DFT results

Q: What does optB88-vdW give for a (0001)-oriented surface of Ir3Ru [P63/mmc] (10.9 Å film)?
A: The E_vac − EF is 5.33 eV.